{"formula": "bare W(110) surface", "case": "MoO2Cl2 adsorbed on a full inhibitor layer of butylphosphonic acid (bound by BuPO3H2 → PC4H10O3* + ½ H2; 5.4 per nm²), less one molecule per cell,, in-plane cell area 1.48 nm², pressure of the gas 10 Pa", "xc": "transition-state theory on rev-vdW-DF2//r2SCAN+rVV10", "remark": "not checked against measurements; it binds more strongly between the inhibitors; the adsorbed precursor is ionized, so this holds only at about one per cell; the reference layer relaxed to a lower form; with estimated vibrations", "log₁₀ of the equilibrium fractional surface coverage of the undissociated molecule at 400 °C, reactions excluded": -4.7}
{"formula": "bare Cu(111) surface", "case": "tetrakis(ethylmethylamido)hafnium adsorbed, in-plane cell area 1.48 nm², pressure of the gas 10 Pa", "xc": "transition-state theory on r2SCAN+rVV10", "log₁₀ of the equilibrium fractional surface coverage of the undissociated molecule at 250 °C, reactions excluded": -0.2}
{"formula": "bare TiN(100)", "case": "1,3-diisopropylimidazol-2-ylidene adsorbed, 1.16 nm² cell, gas at 10 Pa", "xc": "transition-state theory on r2SCAN+rVV10", "remark": "not checked against measurements; crowded by its periodic images", "log₁₀ of the equilibrium fractional surface coverage of the undissociated molecule at 250 °C, reactions excluded": 0.0}
{"formula": "bare Ru(0001) surface", "case": "FC6H4NH2 adsorbed, in-plane cell area 1.01 nm², pressure of the gas 10 Pa", "xc": "transition-state theory on optB88-vdW//r2SCAN+rVV10", "remark": "not checked against measurements", "log₁₀ of the equilibrium fractional surface coverage of the undissociated molecule at 250 °C, reactions excluded": 0.0}